Compound, System, Theory, Remark, Oxygen-17 quadrupolar coupling C_Q [MHz]
InGaZnO4 in the amorphous phase, "O atom (bonded to 1 In, 2 Ga and 1 Zn; 2.80 Å from the defect) at an O vacancy holding one H (charge +1; as H on metal; the missing O was bonded to 2 Ga and 1 Zn; nearest metals Ga at 1.8 Å, Zn at 2.0 Å, Ga at 2.8 Å, In at 2.9 Å and In at 3.4 Å)", LAK on r2SCAN geometries, such values missed their lab check; a learned potential made the glass; includes a lasting rearrangement of the glass, 2.52